At the LDA (VWN) level, the (0001) surface of hcp elemental iron (9.6 Å thick) (remark: doubtful) shows a density of states N(E) averaged over approximately E_F ± 0.2 eV of 1.662 states/eV per atom.
According to PBE, the (11-20) surface of GaAl3N3P (P3m1, trigonal) (4.9 Å thick) has an electron affinity (EA) of 3.73 eV.
At the r2SCAN level, Cl substituting for C in Hf3CN2 (C2/m) (1 in 5) (remark: doubtful) shows a substitutional energy of 3.62 eV.
According to r2SCAN, a B_Ge center (next to 2 S and 2 Se) in Ge2SSe3 (C2, monoclinic) (substituted fraction x = 1/12) has a net spin magnetic moment per cell of 0.949 μ_B and a maximum local spin moment of 0.144 μ_B.
According to r2SCAN, an Al_Pt center in intermetallic FePtPdNi (Pmmm, orthorhombic) (x_Al = 25%) has a density of states N(E) averaged over approximately E_F ± 0.4 eV of 0.679 states/eV per atom, a spin polarisation of the electronic states near the Fermi level of -59.34 %, a net spin magnetic moment per cell of 18.13 μ_B and a maximum local spin moment of 3.317 μ_B.
According to PET-OMAD-S (machine-learned potential), MgZn3Ge4Te12 (Pm, monoclinic) (remark: doubtful: the cell and its end members may not have kept one structure) has an E_mix (ref. MgGeTe3 and ZnGeTe3, both Pm) of 4.166 meV atom⁻¹.
According to PBE, the (10-10) surface of ScInGa2O6 (P-3m1) (11.5 Å film) (remark: doubtful: it includes the strain energy of another functional's geometry) has a specific surface energy of 0.82 J m⁻².
At the r2SCAN level, a neutral Al-on-B antisite in MoAlB MAB phase (Cmcm) (30-atom cell, from the pure elements) shows an energy of formation of 2.74 eV.
According to r2SCAN, the (10-10) surface of SnPb2Si3Ge6 (P31m) (18.7 Å film) has a specific surface energy of 0.62 J m⁻².
According to r2SCAN, a neutral S_Au center (site 1 of 2) in gold tin sulfide (Au2SnS3) (Cc, monoclinic) (36-site supercell) has a net spin magnetic moment per cell of 1 μ_B and a maximum local spin moment of 0.130 μ_B.
At the r2SCAN level, the (110) surface of WGeSi (I4mm) (11.5 Å film) (remark: doubtful: it includes the strain energy of another functional's geometry) shows a specific surface energy of 2.14 J m⁻².
According to PBE, a (010) film of TiAl2 (about 12 Å thick, with Co for the outermost Al) has a density of states N(E) averaged over approximately E_F ± 0.2 eV of 0.922 states/eV per atom.